Simulation summary

DFT (r2SCAN) run on ferroelectric LiTaO₃ (space group No. 161), substitutional Ba impurity at the Li site (BaLi) finished: distance from the Ba atom to its nearest neighbour, O (charge +1) = 2.37 Å, displacement of the Ba atom from the lattice site (charge +1) = 0.55 Å